Calculated properties

formula  space group  theory  net spin moment [μB/atom]
hexagonal Bi2Ag3LiO6  P6322, no. 182  r2SCAN  0.00